formula & case & theory & remark & result \\
\hline
4H-silicon carbide & F in an interstitial position neighboring a Sc dopant on a Si site (F_i–Sc_Si), 4H polytype, charge +1, spin 1/2, on the quasi-cubic site of Si, about Cs symmetry, nucleus: Sc with 1 F at 1.88 Å, 4 C at 2.06 to 2.20 Å and 3 Si at 2.60 Å, part of the defect, 2.17 Å from the atom with the most spin & HSE06 & not checked against measurements & e²qQ/h of ⁴⁵Sc -22.9 MHz; EFG asymmetry (Vxx − Vyy)/Vzz 0.65 \\
MgO (magnesium oxide) & Sc dopant on a Mg site neighboring a B dopant on a Mg site (Sc_Mg–B_Mg), charge +1, spin 1/2, about Cs symmetry, nucleus: Sc with 6 O at 2.04 to 2.19 Å, part of the defect, 3.45 Å from the atom with the most spin & DD-PBE0 on HSE06 geometries & not checked against measurements; the sign means little, as η is near 1 & e²qQ/h of ⁴⁵Sc 11.1 MHz \\